Simulation summary

compound & symmetry & case & functional & Seebeck coefficient S at T = 900 K and doping concentration 1e+18 cm⁻³ [uV/K] & Seebeck coefficient S at T = 900 K and doping concentration 1e+19 cm⁻³ [uV/K] & Seebeck coefficient S at T = 900 K and doping concentration 1e+20 cm⁻³ [uV/K] & Seebeck coefficient S at T = 900 K and doping concentration 1e+21 cm⁻³ [uV/K] \\
\hline
YAg(CO$_3$)$_2$ & No. 15 & mobile electrons & r2SCAN with spin–orbit coupling & -615 & -418 & -226 & -74 \\